Task: estimate the r2SCAN+rVV10 result for Na1 S8 Sn4 [No. 12].
Answer: magnetic moment 0.00 μB per atom

Task: estimate the DFT (r2SCAN) result for Ba1 Pb6 Sn2 [No. 71].
Answer: magnetic moment 0.00 μB per atom

Q: What does DFT (r2SCAN) give for Cu2 In1 Se3 [No. 9]?
A: The magnetic moment is 0.00 μB per atom.

Q: What does DFT (r2SCAN) give for Bi1 Ca2 O6 Sc1 [No. 14]?
A: The magnetic moment is 0.00 μB per atom.

Q: What does DFT (r2SCAN) give for ZrSi2-type hafnium disilicide?
A: The magnetic moment is 0.00 μB per atom.

Q: What does DFT (r2SCAN) give for Al1 Mo1 Zr1 [No. 63]?
A: The magnetic moment is 0.00 μB per atom.

Q: What does DFT (r2SCAN) give for Ge1 Sc1 Tc1 [No. 189]?
A: The magnetic moment is 0.00 μB per atom.

Q: What does DFT (r2SCAN) give for tricalcium tungstate [No. 148]?
A: The magnetic moment is 0.00 μB per atom.

Task: estimate the DFT (r2SCAN) result for Sn2Te3 [Pnma].
Answer: magnetic moment 0.00 μB per atom

Q: What does DFT (r2SCAN) give for Pr2Zn7Al [P-4m2] (remark: 4f moments left out)?
A: The magnetic moment is 0.00 μB per atom.

Task: estimate the DFT (r2SCAN) result for AgPS [Pnma].
Answer: magnetic moment 0.00 μB per atom

Q: What does DFT (r2SCAN) give for fcc calcium?
A: The magnetic moment is 0.00 μB per atom.

Task: estimate the r2SCAN+rVV10 result for As2 Se2 Te1 [No. 166].
Answer: magnetic moment 0.00 μB per atom

Q: What does DFT (r2SCAN) give for ordered Mg$_{0.5}$Cd$_{0.5}$SiP$_2$ [No. 82]?
A: The magnetic moment is 0.00 μB per atom.

Task: estimate the r2SCANh result for ordered Mg$_{0.5}$Cd$_{0.5}$Ga$_2$S$_4$ [No. 81].
Answer: magnetic moment 0.00 μB per atom

Q: What does DFT (r2SCAN) give for S2 Sc3 Se2 [No. 12]?
A: The magnetic moment is 0.00 μB per atom.

Task: estimate the r2SCAN+rVV10 result for magnesium phosphide [No. 206].
Answer: magnetic moment 0.00 μB per atom

Q: What does r2SCAN+rVV10 give for Sc2Mg2Zn [I4/mmm]?
A: The magnetic moment is 0.00 μB per atom.

Q: What does DFT (r2SCAN) give for La3V2N6 [I4/mmm]?
A: The magnetic moment is 0.00 μB per atom.

Task: estimate the hybrid DFT (HSE06) result for Li3 Nb1 S4 [No. 215].
Answer: magnetic moment 0.00 μB per atom

Task: estimate the r2SCAN+rVV10 result for Br4 Mg1 Ni1 [No. 166] (remark: the magnetic order is undecided).
Answer: magnetic moment 0.33 μB per atom

Task: estimate the DFT (r2SCAN) result for Cu1 O2 Pd1 [No. 47].
Answer: magnetic moment 0.00 μB per atom

Q: What does r2SCAN+rVV10 give for B1 Fe4 Ho1 [No. 191] (remark: 4f moments left out)?
A: The magnetic moment is 1.39 μB per atom.

Q: What does r2SCAN+U give for O4 V1 Zr1 [No. 88] (remark: the magnetic order is undecided)?
A: The magnetic moment is 0.17 μB per atom.

Task: estimate the DFT (r2SCAN) result for Al4 Ba1 Ni1 [No. 63].
Answer: magnetic moment 0.00 μB per atom

Task: estimate the HSE06+D3 result for diindium pentatelluride [No. 15].
Answer: magnetic moment 0.00 μB per atom

Q: What does hybrid DFT (HSE06) give for Cd1 Na4 P2 [No. 166]?
A: The magnetic moment is 0.00 μB per atom.

Task: estimate the DFT (r2SCAN) result for Hf2 Sb3 Te1 [No. 8].
Answer: magnetic moment 0.00 μB per atom

Task: estimate the DFT (r2SCAN) result for Ag1 Se2 Tm1 [No. 19] (remark: 4f moments left out).
Answer: magnetic moment 0.00 μB per atom

Q: What does vdW-DF3-opt2 give for Nb2 Se1 [No. 129]?
A: The magnetic moment is 0.00 μB per atom.

Task: estimate the r2SCANh result for barium chlorate [No. 43].
Answer: magnetic moment 0.00 μB per atom

Q: What does r2SCAN+rVV10 give for Ca1 Cd1 Hg2 [No. 225]?
A: The magnetic moment is 0.00 μB per atom.